Calculated properties

Calculations on a surface O atom (bonded to 3 Hf, and to O of the adsorbate; 0.7 Å below the adsorbate-free surface's top heavy atom) beside adsorbed atomic O on bare monoclinic HfO2(-111) (coverage 0.76 per nm²) with r2SCAN+rVV10 yield a shortest bond length O-Hf of 2.23 Å, a longest bond length O-Hf of 2.29 Å and a bond length O-O (to the adsorbate) of 1.49 Å.